According to r2SCAN, NbPdSi [Pnma, orthorhombic] has a longest Si–X distance (X = first-shell neighbor) of 2.757 Å. At the r2SCAN level, Sr₃Zn₄Si₂ [C2/m, monoclinic] (P = 3 GPa) shows a longest Si–X distance (X = first-shell neighbor) of 2.471 Å and a relative volume change of -5.656 %. At the HSE06 level, Pd2Si5GeP4 [P1] shows a longest Si–X distance (X = first-shell neighbor) of 2.457 Å. According to PBEsol, URh₂Si₂ [Fmmm, orthorhombic] ((110) plane strained biaxially by +0.75%) has a longest Si–X distance (X = first-shell neighbor) of 2.399 Å and an ε_zz (z normal to the (110) plane) of -0.350 %.